crystal	theory	remark	E_F at 300 K [eV]	E_A − E_V [eV]	decimal logarithm of the compensation charge density in cm⁻³	solid solubility as log10(atoms/cm³)	supersaturation expressed as a chemical potential difference [eV]
ZnO doped to 10^16.5 cm⁻³ with lithium, grown at 950 °C in 10^0 bar of hydrogen with the anion chemical potential a fraction 1 of the way from the anion-poor to the anion-rich limit, and subsequently annealed at 950 °C	VASP (PBEsol with hybrid band edges)	hydrogen from H2 or its compound with the anion, whichever gives it the lower chemical potential	0.467	0.400	16.31	20.49	-0.825